Computed values

GeSi4C5 (space group R3m), biaxial ε∥ = +1.5%, (0001) plane; PET-OMat-S (machine-learned potential); average volume per atom 11.1 Å³ per atom
InAlPSb (space group R3m); PBEsol; volumetric mass density 4.495 g/cc; average nearest-neighbour interatomic distance 2.486 Å; cell length a 4.262 Å; cell parameter along the c axis 20.75 Å; average of the 4 shortest interatomic distances from the P site 2.532 Å
ZrN (zirconium(III) nitride) (space group P6_3/mmc); LDA (VWN); density of electronic states g(E) within roughly 0.2 eV on either side of the Fermi level 0.303 states/eV per atom
Ba2LaCu2BiO7 (space group Pmm2); r²SCAN; theoretical energy band gap 0.00 eV